formula  space group  theory  Hill-averaged Poisson ratio  polycrystalline longitudinal sound velocity [km s⁻¹]  aggregate shear-wave velocity V_S [km s⁻¹]  θ_D from elastic constants [K]
tetragonal MnCo7  P4/mmm  PBEsol  0.264  6.198  3.510  532.2
cubic MgTlBi  F-43m  LDA  0.312  2.773  1.451  158.7
cubic ZnHfF6  Fm-3m  PBEsol  0.339  5.394  2.663  352.5
hexagonal La2AgCuSi2  P-6m2  PBEsol  0.281  4.757  2.623  311.7
cubic LiYAuTl  F-43m  LDA  0.293  3.690  1.995  248.2
orthorhombic WMoRuPt  Pmmm  PBEsol  0.267  5.854  3.302  446.9
trigonal BaCaZn2Sn2  P-3m1  PBEsol  0.215  3.814  2.298  254.4
orthorhombic ZrRuPtZn  Pmmm  PBEsol  0.327  5.004  2.538  341.2